Computed values

Q: What does PET-OMat-S (machine-learned potential) give for CoRh$_{3}$Sb$_{8}$ in P1, triclinic?
A: The bulk modulus is 102 GPa.

Task: estimate the HISS result for Zr substituting for Hf in Ti2Hf2MoC5 in R-3m (1 in 8).
Answer: density of states within about 0.4 eV of the Fermi level 0.154 states/eV per atom

Q: What does r2SCAN+D3(BJ)-ATM give for a (1 1 0)-oriented SrScAgSeTe$_{2}$ surface in Cmcm, orthorhombic (t$_{film}$ = 8.1 Å)?
A: The surface energy is 0.65 J/m2.

Q: What does PBEsol give for Hf2SnSb3 in P-4m2?
A: The density of states within about 0.4 eV of the Fermi level is 0.345 states/eV per atom.

Task: estimate the r2SCAN+SOC result for the (0001) surface of Ir3Cu2 in R-3m (10.7 Å film).
Answer: work function 5.69 eV

Task: estimate the PBEsol result for Mg substituting for Cd (site 3 of 6) in Cd6S2Se3Te in P3m1 (1 in 24).
Answer: net spin moment of the cell 0.089 μB and largest spin moment on one atom 0.014 μB

Q: What does r2SCAN give for a (0 1 0)-oriented TiBi$_{2}$ surface in Fddd, orthorhombic (t$_{film}$ = 7.6 Å)?
A: The surface energy is 0.76 J/m2.

Q: What does PET-OMat-S (machine-learned potential) give for a (0 1 0)-oriented Mo$_{6}$Ag surface in Fmmm, orthorhombic (t$_{film}$ = 4.4 Å)?
A: The surface energy is 2.18 J/m2.

Task: estimate the HSE06 result for a neutral Ag vacancy (site 1 of 2) in BaAg2GeSeTe3 in P1 (32-atom cell).
Answer: calculated widest gap near the Fermi level 0.394 eV and calculated gap between filled and empty levels 0.000 eV

Q: What does HISS give for a neutral Al-on-As antisite (site 4 of 4) in GaAl7As4Sb4 in R3m (48-atom cell) (remark: doubtful: the moment doesn't fit the electron count, so bands are partly filled on this k-mesh)?
A: The calculated widest gap near the Fermi level is 0.559 eV, the calculated gap between filled and empty levels is 0.000 eV, the net spin moment of the cell is 1 μB and the largest spin moment on one atom is 0.196 μB.

Q: What does r2SCAN give for Te-site Bi (BiTe) in In$_{2}$Te in P$\bar{3}$m1, trigonal (on 1 of 9 sublattice sites)?
A: The lattice constant a is 4.394 Å, the lattice constant c is 5.519 Å, the mean distance from the doped site to its 6 nearest neighbours is 3.122 Å and the change in volume per atom is -0.944 %.

Q: What does HSE06 give for Sc$_{2}$C$_{3}$N$_{6}$ in R32, rhombohedral?
A: The density is 2.319 g/cm³, the mean distance to the nearest neighbour is 1.393 Å, the lattice constant a is 5.966 Å, the lattice constant c is 14.63 Å and the mean distance from Sc to its 6 nearest neighbours is 2.213 Å.

Task: estimate the r2SCAN result for Ni-site In (In$_{\mathrm{Ni}}$) (site 2 of 2) in Ni$_{3}$V$_{2}$O$_{8}$ in Cmce, orthorhombic (on 1 of 6 sublattice sites).
Answer: lattice constant a 5.970 Å, lattice constant b 11.54 Å, lattice constant c 8.251 Å, mean distance from the doped site to its 6 nearest neighbours 2.138 Å and change in volume per atom 3.772 %

Task: estimate the HSE06+D3(BJ) result for a nanosheet of Hf$_{2}$ZrTaS$_{8}$ in C2/m, monoclinic (layer number N = 1).
Answer: density of states within about 0.2 eV of the Fermi level 0.364 states/eV per atom

Task: estimate the HSE06 result for a (1 1 0)-oriented Cd$_{3}$HgO$_{4}$ surface in Pmn2$_{1}$, orthorhombic (t$_{film}$ = 9.6 Å).
Answer: calculated band gap 1.53 eV

Task: estimate the r2SCAN+rVV10 result for Mo$_{2}$WPt$_{6}$Ni$_{3}$ in Cmmm, orthorhombic.
Answer: volume 13.9 Å³/atom

Task: estimate the PBEsol result for Mg-site Ir (IrMg) in MgO$_{2}$ in Pa$\bar{3}$, cubic (on 1 of 8 sublattice sites).
Answer: net spin moment of the cell 0.999 μB and largest spin moment on one atom 0.077 μB

Q: What does HSE06 give for a (11$\bar{2}$0)-oriented BaPd$_{2}$Ge surface in P6$_{3}$/mmc, hexagonal (t$_{film}$ = 6.6 Å) (remark: doubtful)?
A: The work function is 2.91 eV.

Task: estimate the HISS+SOC result for a (1 1 0)-oriented Li$_{2}$CaI$_{4}$ surface in C2/m, monoclinic (t$_{film}$ = 13.0 Å).
Answer: calculated band gap 5.13 eV

Q: What does r2SCAN give for Rh$_{4}$Pt in I4/m, tetragonal?
A: The density of states within about 0.2 eV of the Fermi level is 1.385 states/eV per atom.

Task: estimate the r2SCAN result for N-site O (ON) (site 1 of 7) in Ga$_{4}$Al$_{3}$N$_{7}$ in R3m, rhombohedral (x_O = 4.76%).
Answer: lattice constant a 3.149 Å, lattice constant c 54.14 Å, mean distance from the doped site to its 4 nearest neighbours 2.011 Å and change in volume per atom 0.750 %

Task: estimate the r2SCAN result for Ba2Zn4In3Sn in P-4m2.
Answer: density of states within about 0.4 eV of the Fermi level 0.391 states/eV per atom

Q: What does HISS+SOC give for a (1 1 0)-oriented Nb$_{3}$Rh surface in Fm$\bar{3}$m, cubic (t$_{film}$ = 4.5 Å)?
A: The calculated band gap is 0.00 eV.
As measured, bulk Nb3Rh (A15, Pm-3n) has a band gap of 0 eV (a metal, no gap).

Q: What does r2SCAN+SOC give for Se substituting for O (site 1 of 2) in CdTlN3O6 in R3 (4.17% Se)?
A: The calculated widest gap near the Fermi level is 1.575 eV and the calculated gap between filled and empty levels is 1.575 eV.